compound, system, theory, remark, adsorption energy of the reactant before it reacts (negative values mean binding) [eV]
clean Si(001)-2×1, "reaction Si3H8(g) → SiH(SiH3)2* + H* (dissociative adsorption) at neighbouring atoms of two dimers in one row (bare Si and bare Si), 2.36 nm² cell", HSE06-D3(BJ)//r2SCAN+rVV10, not checked against measurements, -1.01